Relaxed structures from a DFT study of K on Hf's site in HfZrO4 (P21)

They can include metastable forms and reference structures, such as a clean host or a free molecule. Learned potentials proposed many of the starting structures, and made any amorphous part.

A periodic cell (Hf15KO64Zr16, charge -3), relaxed in r2SCAN with forces of up to 0.21 eV/Å left:
96
Lattice="-0.0046 0 10.5321 10.0993 0 5.2652 -0.0023 10.1551 5.266" pbc="T T T"
O 2.282 0.892 2.081
Zr 1.175 2.554 2.449
Zr 3.868 0.032 2.798
O 2.892 3.284 3.373
O 0.245 1.276 3.895
O 5.246 1.293 3.865
O 0.21 6.307 3.88
O 0.187 3.808 4.08
O 7.874 0.735 4.576
O 2.891 5.75 4.579
O 2.915 0.72 4.65
Hf 3.877 2.549 5.096
Hf 1.182 0.016 5.416
Hf 1.187 5.071 5.445
O 2.185 3.236 5.947
O 7.257 3.279 5.947
O 2.232 7.946 6.044
O 4.856 1.29 6.481
O 4.843 6.334 6.462
O 9.718 1.414 6.643
O 4.867 3.813 6.665
O 7.167 0.646 7.196
O 2.127 0.682 7.214
O 7.196 5.772 7.198
O 2.082 5.621 7.267
Zr 1.183 2.545 7.742
Zr 6.259 2.55 7.714
Zr 1.154 7.602 7.703
Zr 6.192 7.637 7.722
Zr 8.957 0.024 8.032
Zr 3.893 0.049 8.088
Zr 3.856 5.087 8.07
Zr 8.924 5.089 8.069
O 7.961 3.239 8.596
O 2.906 3.277 8.599
O 7.818 8.337 8.632
O 2.861 8.358 8.628
O 5.424 1.309 9.137
O 5.224 6.372 9.135
O 0.16 6.36 9.152
O 0.21 3.842 9.347
O 5.26 3.849 9.324
O 0.194 8.904 9.306
O 5.225 8.9 9.325
O 3.11 0.886 9.711
O 7.959 0.71 9.841
O 2.85 5.843 9.841
O 7.896 5.809 9.827
Hf 8.945 2.528 10.365
Hf 3.898 2.571 10.353
Hf 3.86 7.647 10.358
Hf 8.932 7.625 10.36
Hf 6.231 0.028 10.674
Hf 1.162 5.12 10.714
Hf 6.224 5.099 10.707
Hf 6.215 10.148 10.702
O 2.231 3.346 11.233
O 7.262 3.29 11.215
O 2.174 8.342 11.238
O 7.207 8.323 11.208
O 4.9 1.306 11.723
O 9.919 1.268 11.688
O 9.876 6.287 11.722
O 4.839 6.355 11.723
O 9.905 3.783 11.945
O 4.844 8.88 11.907
O 4.907 3.835 11.96
O 9.771 8.753 11.997
O 7.209 0.726 12.434
O 2.146 5.804 12.471
O 7.205 5.791 12.457
Zr 6.242 2.557 13
Zr 6.22 7.644 12.982
Zr 1.142 7.665 13.002
Zr 3.848 5.079 13.328
Zr 8.917 5.082 13.337
O 7.914 3.297 13.881
O 2.869 8.344 13.903
O 7.896 8.312 13.899
O 10.09 1.397 14.235
O 5.237 6.349 14.383
O 0.034 8.768 14.404
O 5.25 3.818 14.603
O 5.25 8.912 14.569
O 7.894 5.823 15.111
Hf 8.95 2.515 15.63
Hf 3.874 7.593 15.605
Hf 8.913 7.655 15.607
K 1.225 10.13 15.892
Hf 6.226 5.075 15.963
O 7.224 8.354 16.499
O 9.88 6.395 17.015
O 9.879 8.915 17.12
O 9.935 3.887 17.182
O 4.831 8.906 17.168
Zr 8.905 10.147 18.57

A periodic cell (Hf15KO64Zr16, charge -1), relaxed in r2SCAN with forces of up to 0.43 eV/Å left:
96
Lattice="-0.0046 0 10.5321 10.0993 0 5.2652 -0.0023 10.1551 5.266" pbc="T T T"
O 2.308 0.916 2.047
Zr 1.149 2.542 2.474
Zr 3.847 0.015 2.824
O 2.863 3.301 3.384
O 0.169 1.272 3.89
O 5.222 1.264 3.862
O 0.205 6.316 3.896
O 0.159 3.808 4.088
O 7.882 0.757 4.57
O 2.886 5.747 4.605
O 2.854 0.75 4.652
Hf 3.858 2.541 5.101
Hf 1.12 0.064 5.422
Hf 1.171 5.074 5.454
O 2.174 3.245 5.975
O 7.227 3.247 5.985
O 2.28 7.987 6.09
O 4.83 1.22 6.447
O 4.847 6.301 6.485
O 9.748 1.389 6.614
O 4.85 3.766 6.689
O 7.133 0.673 7.21
O 7.195 5.765 7.201
O 2.041 0.75 7.285
O 2.072 5.609 7.288
Zr 6.26 2.518 7.667
Zr 1.147 2.626 7.749
Zr 1.165 7.63 7.702
Zr 6.22 7.609 7.753
Zr 8.96 0.018 7.992
Zr 3.835 5.045 8.077
Zr 8.905 5.091 8.09
O 7.908 3.271 8.601
O 7.85 8.343 8.633
O 2.882 3.241 8.694
O 2.84 8.364 8.706
O 0.01 1.422 8.987
O 5.215 6.333 9.138
O 5.085 1.187 9.208
O 0.169 6.38 9.177
O 0.202 8.922 9.333
O 5.239 8.867 9.329
O 5.266 3.805 9.36
O 0.197 3.865 9.352
O 3.665 0.814 9.542
O 7.778 0.805 9.778
O 7.898 5.84 9.841
O 2.841 5.836 9.86
Hf 3.892 7.595 10.341
Hf 8.884 2.547 10.359
Hf 8.971 7.665 10.378
K 1.477 0.062 10.485
Hf 3.918 2.715 10.489
Hf 1.138 5.124 10.729
Hf 6.253 5.105 10.723
Hf 6.245 10.135 10.673
O 7.233 3.297 11.25
O 7.28 8.358 11.245
O 2.198 3.345 11.258
O 2.379 8.567 11.436
O 4.899 1.317 11.725
O 9.854 1.286 11.685
O 4.855 6.333 11.744
O 9.888 6.328 11.745
O 4.952 8.795 11.849
O 9.868 3.816 11.938
O 4.88 3.837 11.983
O 9.865 8.826 11.969
O 7.196 0.697 12.455
O 2.149 5.849 12.46
O 7.215 5.782 12.471
Zr 6.247 2.538 13.032
Zr 1.081 7.644 13.029
Zr 6.279 7.607 13.023
Zr 3.68 9.855 12.979
Zr 8.924 0.013 13.325
Zr 3.828 5.092 13.365
Zr 8.923 5.1 13.355
O 7.906 3.307 13.91
O 7.946 8.323 13.899
O 2.815 8.289 13.979
O 5.244 6.317 14.406
O 0.07 8.813 14.429
O 5.257 8.858 14.524
O 5.238 3.794 14.62
O 7.885 5.834 15.121
Hf 8.962 2.516 15.635
Hf 3.911 7.569 15.645
Hf 8.92 7.649 15.613
Hf 6.221 5.061 15.97
Hf 6.21 10.107 15.994
O 7.227 8.343 16.508
O 9.877 6.401 17.034
O 9.909 8.911 17.121
O 9.918 3.884 17.196
O 4.837 8.884 17.199

A periodic cell (Hf15KO64Zr16, charge +1), relaxed in r2SCAN with forces of up to 0.41 eV/Å left:
96
Lattice="-0.0046 0 10.5321 10.0993 0 5.2652 -0.0023 10.1551 5.266" pbc="T T T"
Zr 1.002 2.708 2.519
O 2.827 3.261 3.336
O 0.179 1.307 3.846
O 5.254 1.268 3.925
O 0.204 6.366 3.918
O 0.137 3.86 4.075
O 2.774 0.742 4.395
O 7.908 0.736 4.575
O 2.85 5.871 4.605
Hf 3.841 2.531 5.081
Hf 6.269 0.005 5.439
Hf 1.098 0.093 5.414
Hf 1.163 5.123 5.466
O 2.165 3.295 5.939
O 7.207 3.241 5.965
O 2.346 8.385 6.15
O 4.777 1.199 6.457
O 4.864 6.304 6.462
O 9.858 1.431 6.594
O 4.829 3.768 6.679
O 2.239 9.589 7.013
O 7.159 0.72 7.192
O 2.054 0.803 7.203
O 2.128 5.772 7.226
O 7.185 5.756 7.185
Zr 6.238 2.554 7.681
Zr 1.129 2.658 7.706
Zr 6.259 7.567 7.748
Zr 1.137 7.702 7.768
Zr 8.958 0.041 7.962
Zr 3.834 5.087 8.07
Zr 8.883 5.163 8.114
Zr 3.976 10.008 8.177
O 7.904 3.296 8.588
O 7.876 8.328 8.619
O 2.832 3.291 8.678
O 2.946 8.104 8.76
O 5.245 6.334 9.164
O 0.215 6.402 9.198
O 5.208 1.251 9.284
O 5.261 3.827 9.329
O 0.228 8.948 9.319
O 5.263 8.872 9.325
O 3.762 0.892 9.412
O 0.163 3.877 9.358
O 7.795 0.803 9.786
O 2.9 5.691 9.94
O 7.903 5.851 9.856
K 1.497 0.309 10.26
Hf 8.839 2.564 10.351
Hf 3.916 7.516 10.4
Hf 8.988 7.715 10.383
Hf 3.901 2.745 10.458
Hf 1.127 5.113 10.721
Hf 6.256 5.094 10.72
O 7.188 3.267 11.246
O 7.272 8.366 11.238
O 2.124 3.16 11.274
O 2.409 8.602 11.448
O 9.827 1.304 11.638
O 4.69 1.262 11.809
O 4.872 6.297 11.796
O 9.927 6.393 11.766
O 4.971 8.777 11.845
O 9.852 3.862 11.927
O 9.823 8.86 11.942
O 4.847 3.829 11.971
O 7.126 0.725 12.466
O 2.131 5.817 12.468
O 7.233 5.785 12.46
Zr 3.664 9.833 12.924
Zr 6.198 2.554 13.045
Zr 6.327 7.608 13.014
Zr 1.082 7.662 13.039
Zr 8.893 0.01 13.284
Zr 3.819 5.102 13.371
Zr 8.922 5.128 13.371
O 7.842 3.352 13.921
O 7.982 8.334 13.888
O 2.808 8.317 14.022
O 10.026 1.481 14.152
O 5.254 6.332 14.415
O 0.087 8.871 14.416
O 5.283 8.87 14.523
O 5.165 3.808 14.621
O 7.892 5.868 15.124
Hf 8.927 2.515 15.614
Hf 4.027 7.6 15.595
Hf 8.928 7.669 15.62
Hf 6.229 5.045 15.954
Hf 6.212 10.132 16.017
O 7.265 8.384 16.517
O 9.882 6.43 17.045
O 9.936 8.936 17.105
O 9.87 3.943 17.206
O 4.895 8.833 17.19

A periodic cell (Hf15KO64Zr16, charge +3), relaxed in r2SCAN with forces of up to 0.33 eV/Å left:
96
Lattice="-0.0046 0 10.5321 10.0993 0 5.2652 -0.0023 10.1551 5.266" pbc="T T T"
Zr 1.073 2.67 2.552
O 2.26 0.814 2.813
O 2.859 3.285 3.4
O 5.15 1.292 3.903
O 0.237 6.612 3.922
O 0.117 1.335 3.981
O 0.203 3.943 4.065
O 2.63 0.766 4.269
O 7.824 0.716 4.509
Hf 3.884 2.644 5.113
Hf 1.175 5.137 5.417
Hf 0.961 0.013 5.479
Hf 6.191 0.026 5.451
O 7.272 3.231 5.973
O 2.254 3.393 6.061
O 2.229 7.284 6.188
O 4.818 1.287 6.444
O 4.942 6.305 6.446
O 9.872 1.345 6.675
O 4.909 3.796 6.695
O 2.237 0.792 6.83
O 2.302 6.06 7.051
O 7.196 0.694 7.171
O 7.256 5.797 7.174
Zr 6.306 7.599 7.694
Zr 1.367 2.455 7.796
Zr 6.305 2.543 7.754
Zr 1.03 7.622 7.94
Zr 3.852 0.05 7.999
Zr 4.118 10.053 8.008
Zr 8.922 0.027 8.05
Zr 4.034 5.152 8.093
Zr 8.962 5.202 8.073
O 7.961 3.326 8.63
O 8.043 8.224 8.618
O 2.888 8.38 8.55
O 2.722 3.705 8.678
O 0.107 0.961 9.093
O 5.239 1.278 9.101
O 0.173 6.193 9.13
O 5.318 6.378 9.146
O 2.725 1.287 9.209
O 5.25 3.846 9.302
O 5.319 8.884 9.262
O 0.162 3.551 9.374
O 0.119 8.858 9.373
O 7.848 0.781 9.837
O 2.826 5.957 9.78
O 7.968 5.811 9.893
Hf 3.836 2.62 10.259
Hf 3.874 7.637 10.33
Hf 8.916 2.599 10.395
Hf 8.905 7.609 10.493
Hf 6.146 0.027 10.591
Hf 1.196 4.976 10.638
Hf 6.26 5.081 10.727
O 2.227 8.434 11.231
O 7.22 8.368 11.218
O 2.211 3.239 11.319
O 7.239 3.265 11.275
O 4.549 1.182 11.594
O 4.859 6.344 11.699
O 9.76 1.255 11.8
O 9.896 6.283 11.801
O 4.887 3.782 11.918
O 9.986 3.776 11.935
O 4.831 8.887 11.87
O 9.904 8.778 12.011
O 2.169 5.812 12.385
O 6.861 0.625 12.477
O 7.22 5.774 12.46
Zr 1.257 7.613 12.875
Zr 6.24 7.632 12.945
Zr 6.196 2.559 13.027
Zr 8.892 4.945 13.306
Zr 3.852 5.028 13.265
O 7.888 3.178 13.884
O 7.908 8.297 13.89
O 2.759 8.435 14.098
O 5.267 6.327 14.353
O 5.229 8.892 14.487
O 0.153 9.613 14.486
O 5.242 3.812 14.599
O 2.922 5.701 15.011
O 7.902 5.775 15.097
Hf 4.014 7.46 15.486
Hf 8.845 7.552 15.635
Hf 8.916 2.378 15.713
Hf 6.281 5.003 15.958
K 1.747 10.07 16.243
O 7.272 8.431 16.527
O 9.948 6.36 16.973
O 4.805 8.793 17.062
O 9.908 3.896 17.215
O 9.892 8.859 17.188
Zr 8.681 10.119 18.449

A periodic cell (Hf15KO64Zr16, charge +3, atomic moments summing to 1.7 μB), relaxed in r2SCAN with forces of up to 0.67 eV/Å left:
96
Lattice="-0.0046 0 10.5321 10.0993 0 5.2652 -0.0023 10.1551 5.266" pbc="T T T"
O 2.18 0.764 2.365
Zr 1.105 2.587 2.513
O 2.854 3.305 3.363
O 5.18 1.271 3.86
O 0.093 6.505 3.856
O 0.14 1.34 3.969
O 0.173 3.909 4.016
O 2.784 0.735 4.535
Hf 3.84 2.567 5.081
Hf 6.227 0.025 5.405
Hf 1.195 5.099 5.425
Hf 1.046 0.045 5.475
O 2.157 3.289 5.942
O 7.249 3.292 5.934
O 2.325 8.109 6.153
O 4.767 1.209 6.42
O 4.881 6.319 6.452
O 9.742 1.382 6.644
O 4.848 3.781 6.622
O 7.258 5.824 7.073
O 7.122 0.727 7.168
O 2.062 0.814 7.165
O 2.146 5.648 7.224
Zr 6.257 2.552 7.629
Zr 1.121 2.6 7.707
Zr 6.316 7.602 7.71
Zr 1.356 7.528 7.791
Zr 8.935 5.073 7.938
Zr 3.89 5.052 8.038
Zr 8.856 0.188 8.128
Zr 3.973 10.098 8.066
O 7.964 3.194 8.514
O 2.815 3.311 8.674
O 2.954 8.322 8.721
O 8.054 8.27 8.687
O 0.012 1.284 8.965
O 0.193 6.304 9.126
O 5.282 6.337 9.125
O 5.221 1.225 9.205
O 3.777 0.916 9.324
O 0.154 3.787 9.292
O 5.248 3.802 9.281
O 5.335 8.871 9.284
O 0.199 8.893 9.399
O 7.813 5.556 9.666
O 7.758 0.85 9.799
O 2.872 5.839 9.821
Hf 3.978 7.568 10.329
Hf 8.874 2.63 10.351
Hf 3.902 2.705 10.41
K 1.657 0.214 10.497
Hf 8.593 7.181 10.483
Hf 1.174 5.026 10.612
Hf 6.153 5.019 10.704
O 9.713 9.01 10.808
O 2.162 3.164 11.23
O 7.182 3.282 11.247
O 7.269 8.44 11.253
O 2.447 8.552 11.418
O 4.735 1.24 11.709
O 9.744 1.268 11.689
O 9.98 6.38 11.745
O 4.88 6.299 11.767
O 4.976 8.779 11.831
O 4.852 3.804 11.932
O 9.863 3.837 11.879
O 10.045 8.961 12.127
O 7.421 5.997 12.163
O 7.094 0.705 12.443
O 2.165 5.749 12.376
Zr 1.228 7.459 12.938
Zr 3.637 9.818 12.891
Zr 6.216 2.536 13.033
Zr 6.294 7.632 13.032
Zr 8.779 0.036 13.271
Zr 8.933 5.09 13.321
Zr 3.866 5.064 13.352
O 7.974 8.423 13.848
O 7.857 3.363 13.863
O 2.64 8.436 14.06
O 5.242 6.314 14.366
O 5.21 8.848 14.508
O 5.21 3.803 14.581
O 7.803 0.818 15.02
O 2.817 5.854 15.033
O 7.825 5.932 14.958
Hf 8.952 2.455 15.613
Hf 3.891 7.58 15.632
Hf 8.93 7.609 15.573
Hf 6.227 5.069 15.911
Hf 6.168 10.105 15.959
O 7.357 8.441 16.535
O 9.939 6.359 16.914
O 9.94 3.86 17.129
O 4.924 8.838 17.177
O 10.054 8.903 17.377

A periodic cell (Hf15KO64Zr16, charge -2, atomic moments summing to 0.9 μB), relaxed in r2SCAN with forces of up to 0.15 eV/Å left:
96
Lattice="-0.0046 0 10.5321 10.0993 0 5.2652 -0.0023 10.1551 5.266" pbc="T T T"
O 2.282 0.89 2.075
Zr 1.158 2.544 2.461
Zr 3.859 0.027 2.807
O 2.884 3.285 3.365
O 0.212 1.274 3.893
O 5.238 1.282 3.863
O 0.207 6.314 3.882
O 0.177 3.809 4.075
O 7.879 0.745 4.577
O 2.886 5.749 4.581
O 2.89 0.725 4.659
Hf 3.867 2.549 5.086
Hf 1.161 0.019 5.42
Hf 1.174 5.079 5.442
O 2.18 3.238 5.954
O 7.241 3.267 5.961
O 2.23 7.958 6.038
O 4.847 1.27 6.456
O 4.838 6.328 6.464
O 9.723 1.406 6.631
O 4.86 3.797 6.67
O 7.138 0.661 7.211
O 7.19 5.772 7.197
O 2.112 0.683 7.285
O 2.072 5.612 7.273
Zr 6.262 2.546 7.698
Zr 1.16 2.583 7.734
Zr 1.154 7.623 7.693
Zr 6.196 7.629 7.731
Zr 8.954 0.025 8.014
Zr 3.843 5.066 8.062
Zr 8.919 5.098 8.071
O 2.908 3.22 8.635
O 7.939 3.257 8.598
O 7.826 8.343 8.628
O 2.859 8.351 8.632
O 0.001 1.413 8.977
O 5.286 1.249 9.125
O 5.213 6.351 9.124
O 0.166 6.375 9.159
O 5.265 3.831 9.334
O 0.212 3.856 9.338
O 0.191 8.92 9.31
O 5.222 8.885 9.333
O 3.343 0.776 9.799
O 7.886 0.75 9.817
O 2.851 5.817 9.843
O 7.898 5.828 9.826
Hf 3.854 7.622 10.347
Hf 8.922 2.534 10.361
Hf 3.917 2.663 10.425
Hf 8.946 7.648 10.357
K 1.297 0.017 10.576
Hf 6.213 0.004 10.693
Hf 1.144 5.129 10.717
Hf 6.241 5.11 10.707
Hf 6.229 10.143 10.683
O 2.21 3.324 11.229
O 7.248 3.296 11.226
O 7.227 8.338 11.221
O 2.196 8.372 11.257
O 4.919 1.334 11.735
O 9.916 1.28 11.686
O 9.877 6.31 11.729
O 4.848 6.356 11.724
O 9.885 3.801 11.931
O 4.866 8.857 11.895
O 4.89 3.845 11.957
O 9.809 8.796 11.973
O 7.208 0.72 12.442
O 2.143 5.81 12.464
O 7.204 5.786 12.46
Zr 6.247 2.556 13.012
Zr 6.243 7.63 12.995
Zr 1.126 7.668 13.005
Zr 3.88 10.113 13.22
Zr 8.915 0.004 13.31
Zr 3.838 5.09 13.34
Zr 8.919 5.096 13.341
O 7.918 3.304 13.891
O 2.869 8.338 13.897
O 7.921 8.312 13.889
O 5.236 6.337 14.389
O 0.046 8.788 14.406
O 5.246 3.812 14.601
O 5.265 8.882 14.551
O 7.89 5.828 15.112
Hf 8.953 2.522 15.629
Hf 3.878 7.588 15.61
Hf 8.91 7.659 15.608
Hf 6.221 5.075 15.964
O 7.217 8.354 16.498
O 9.874 6.402 17.021
O 9.876 8.919 17.119
O 9.928 3.888 17.181
O 4.831 8.909 17.175

A periodic cell (Hf15KO64Zr16, atomic moments summing to 0.8 μB), relaxed in r2SCAN with forces of up to 0.41 eV/Å left:
96
Lattice="-0.0046 0 10.5321 10.0993 0 5.2652 -0.0023 10.1551 5.266" pbc="T T T"
O 2.261 0.86 2.065
Zr 1.154 2.527 2.479
Zr 3.846 0.042 2.834
O 2.883 3.263 3.375
O 0.167 1.275 3.906
O 5.229 1.272 3.887
O 0.211 6.321 3.899
O 0.172 3.814 4.091
O 7.886 0.757 4.561
O 2.917 5.704 4.578
O 2.854 0.756 4.671
Hf 3.858 2.555 5.117
Hf 1.108 0.078 5.437
Hf 1.163 5.105 5.428
O 7.245 3.244 5.981
O 2.195 3.304 6
O 2.177 7.699 6.031
O 4.826 1.217 6.473
O 4.862 6.294 6.477
O 9.752 1.384 6.62
O 4.873 3.764 6.699
O 7.146 0.67 7.192
O 2.131 5.766 7.234
O 7.198 5.769 7.208
O 2.032 0.756 7.284
Zr 6.276 2.504 7.67
Zr 6.217 7.625 7.739
Zr 1.146 2.625 7.754
Zr 1.08 7.647 7.801
Zr 8.953 0.03 7.998
Zr 3.905 5.055 8.083
Zr 8.907 5.085 8.085
O 7.916 3.269 8.605
O 7.855 8.33 8.622
O 2.856 3.322 8.691
O 2.819 8.375 8.672
O 0.036 1.412 9.009
O 5.228 6.347 9.133
O 0.16 6.375 9.186
O 5.2 1.237 9.251
O 5.235 8.875 9.296
O 3.745 0.907 9.409
O 5.259 3.837 9.355
O 0.198 3.869 9.353
O 0.184 8.926 9.362
O 7.786 0.798 9.78
O 7.916 5.834 9.848
O 2.831 5.852 9.831
Hf 3.892 7.594 10.318
Hf 8.891 2.555 10.362
Hf 8.972 7.663 10.38
K 1.539 0.03 10.465
Hf 3.927 2.734 10.48
Hf 1.148 5.115 10.738
Hf 6.27 5.108 10.728
Hf 6.244 10.145 10.665
O 7.292 8.367 11.238
O 2.214 3.341 11.269
O 7.239 3.293 11.252
O 2.388 8.568 11.454
O 4.849 1.307 11.742
O 9.841 1.296 11.702
O 4.852 6.333 11.728
O 9.867 6.328 11.772
O 4.953 8.791 11.809
O 9.897 3.834 11.942
O 4.899 3.83 11.976
O 9.904 8.838 11.973
O 7.169 0.674 12.456
O 7.201 5.777 12.48
O 2.159 5.857 12.457
Zr 3.666 9.828 12.937
Zr 6.249 2.534 13.04
Zr 1.074 7.646 13.028
Zr 6.292 7.618 12.996
Zr 8.923 0.02 13.341
Zr 3.832 5.068 13.345
Zr 8.906 5.09 13.353
O 7.915 3.289 13.902
O 7.961 8.309 13.889
O 2.781 8.32 14.047
O 5.254 6.324 14.395
O 0.067 8.817 14.436
O 5.25 8.87 14.479
O 5.246 3.796 14.62
O 7.891 5.826 15.127
Hf 8.976 2.51 15.64
Hf 3.986 7.528 15.585
Hf 8.895 7.646 15.632
Hf 6.244 5.04 15.973
Hf 6.197 10.122 15.998
O 7.189 8.336 16.492
O 9.882 6.399 17.035
O 4.759 8.872 17.145
O 9.9 8.911 17.13
O 9.932 3.878 17.2

A periodic cell (Hf15KO64Zr16, charge +2, atomic moments summing to 0.9 μB), relaxed in r2SCAN with forces of up to 0.26 eV/Å left:
96
Lattice="-0.0046 0 10.5321 10.0993 0 5.2652 -0.0023 10.1551 5.266" pbc="T T T"
Zr 1.081 2.691 2.569
O 2.269 0.814 2.814
O 2.878 3.287 3.399
O 5.163 1.297 3.901
O 0.222 6.623 3.903
O 0.131 1.343 3.985
O 0.211 3.959 4.087
O 2.644 0.752 4.265
O 7.838 0.71 4.513
O 2.931 5.694 4.519
Hf 3.898 2.646 5.111
Hf 0.969 -0.001 5.458
Hf 6.203 0.022 5.461
Hf 1.21 5.171 5.479
O 7.27 3.247 5.969
O 2.238 3.319 6.042
O 2.108 7.597 5.978
O 4.824 1.29 6.445
O 4.915 6.32 6.449
O 9.863 1.367 6.687
O 4.897 3.808 6.684
O 2.234 0.746 6.84
O 7.204 0.71 7.173
O 2.184 5.803 7.221
O 7.245 5.786 7.176
Zr 6.299 7.588 7.693
Zr 1.376 2.431 7.786
Zr 6.301 2.566 7.755
Zr 1.099 7.577 7.835
Zr 3.868 0.046 8.007
Zr 4.128 10.05 8.01
Zr 8.936 0.025 8.054
Zr 3.975 5.161 8.084
Zr 8.963 5.213 8.093
O 2.93 8.341 8.534
O 7.969 3.324 8.637
O 8.027 8.232 8.605
O 2.755 3.638 8.687
O 0.128 0.879 9.092
O 5.266 1.287 9.107
O 0.177 6.197 9.119
O 5.299 6.383 9.143
O 2.748 1.261 9.217
O 5.258 3.848 9.305
O 0.152 8.849 9.332
O 5.33 8.893 9.269
O 0.173 3.527 9.389
O 2.849 5.914 9.843
O 7.874 0.773 9.852
O 7.949 5.834 9.883
Hf 3.847 2.624 10.261
Hf 3.878 7.63 10.331
Hf 8.937 2.612 10.404
Hf 8.925 7.656 10.48
Hf 6.164 0.018 10.59
Hf 1.187 4.977 10.645
Hf 6.257 5.093 10.717
O 2.212 8.409 11.193
O 7.22 8.363 11.224
O 2.209 3.227 11.325
O 7.248 3.276 11.274
O 4.57 1.184 11.603
O 4.86 6.348 11.709
O 9.777 1.26 11.804
O 9.846 6.292 11.779
O 4.882 3.79 11.92
O 4.838 8.887 11.869
O 9.991 3.774 11.959
O 9.875 8.792 12.006
O 2.153 5.8 12.418
O 6.881 0.638 12.475
O 7.203 5.761 12.475
Zr 1.249 7.622 12.87
Zr 6.198 2.567 13.019
Zr 6.226 7.624 12.966
Zr 3.858 5.047 13.277
Zr 8.893 4.954 13.305
O 7.895 3.172 13.883
O 7.889 8.32 13.896
O 2.795 8.429 13.994
O 5.241 6.338 14.365
O 5.21 8.899 14.511
O 0.146 9.521 14.479
O 5.256 3.821 14.593
O 7.897 5.786 15.092
Hf 3.933 7.49 15.533
Hf 8.876 7.561 15.602
Hf 8.902 2.385 15.722
Hf 6.261 5.038 15.957
K 1.697 10.15 16.249
O 7.29 8.422 16.526
O 9.942 6.363 16.964
O 4.834 8.801 17.08
O 9.909 3.906 17.231
O 9.888 8.865 17.161
Zr 8.684 10.11 18.436

A periodic cell (Hf15KO64Zr16, charge +1), relaxed in r2SCAN with forces of up to 0.42 eV/Å left:
96
Lattice="-0.0046 0 10.5321 10.0993 0 5.2652 -0.0023 10.1551 5.266" pbc="T T T"
O 2.244 0.85 2.055
Zr 1.146 2.511 2.473
Zr 3.83 0.048 2.834
O 2.869 3.257 3.375
O 0.147 1.268 3.905
O 5.219 1.264 3.885
O 0.213 6.307 3.882
O 0.172 3.802 4.083
O 2.915 5.699 4.517
O 7.871 0.761 4.556
O 2.827 0.791 4.664
Hf 3.85 2.562 5.119
Hf 1.105 0.084 5.449
Hf 1.137 5.096 5.37
O 7.253 3.23 5.988
O 2.239 3.411 6.048
O 2.271 7.321 6.237
O 4.814 1.209 6.465
O 4.881 6.269 6.459
O 9.733 1.381 6.621
O 4.9 3.747 6.703
O 2.265 6.071 7.066
O 7.122 0.643 7.185
O 7.206 5.782 7.2
O 2.052 0.783 7.266
Zr 6.289 2.477 7.673
Zr 6.204 7.63 7.727
Zr 1.139 2.619 7.757
Zr 0.993 7.713 7.896
Zr 8.924 0.043 8
Zr 3.972 5.032 8.088
Zr 8.9 5.081 8.066
O 7.92 3.269 8.598
O 7.833 8.328 8.62
O 2.862 3.348 8.683
O 2.761 8.418 8.7
O 0.041 1.399 9.011
O 5.234 6.34 9.128
O 5.128 1.231 9.238
O 0.151 6.371 9.188
O 5.273 3.83 9.342
O 0.207 3.865 9.339
O 5.203 8.863 9.283
O 0.136 8.937 9.398
O 3.685 0.872 9.46
O 2.805 5.859 9.748
O 7.741 0.821 9.76
O 7.929 5.822 9.848
Hf 3.873 7.59 10.314
Hf 8.881 2.548 10.356
Hf 8.96 7.645 10.376
K 1.518 0 10.48
Hf 3.924 2.729 10.475
Hf 6.221 10.143 10.647
Hf 1.149 5.111 10.737
Hf 6.279 5.101 10.729
O 7.289 8.365 11.226
O 7.246 3.295 11.259
O 2.222 3.35 11.271
O 2.39 8.579 11.487
O 4.845 1.309 11.746
O 9.842 1.301 11.704
O 4.85 6.325 11.706
O 9.9 6.333 11.784
O 4.941 8.788 11.801
O 9.916 3.844 11.931
O 4.908 3.819 11.962
O 9.913 8.852 11.975
O 7.163 0.666 12.444
O 2.178 5.882 12.411
O 7.21 5.785 12.466
Zr 3.668 9.828 12.947
Zr 6.247 2.522 13.041
Zr 1.072 7.647 13.028
Zr 6.3 7.625 12.968
Zr 8.909 0.011 13.35
Zr 3.826 5.05 13.319
Zr 8.898 5.079 13.347
O 7.913 3.293 13.902
O 7.972 8.285 13.878
O 2.747 8.34 14.135
O 5.271 6.317 14.378
O 0.049 8.799 14.449
O 5.26 8.866 14.452
O 5.239 3.788 14.616
O 7.897 5.813 15.129
Hf 4.042 7.49 15.528
Hf 8.979 2.503 15.632
Hf 8.858 7.633 15.66
Hf 6.26 5.01 15.967
Hf 6.168 10.132 15.994
O 7.159 8.344 16.481
O 9.883 6.397 17.032
O 4.712 8.863 17.116
O 9.892 8.91 17.149
O 9.938 3.875 17.189
